1. ordered Ga0.5Al0.5N [P3m1]: PBEsol+D3 theoretical band gap 2.6 eV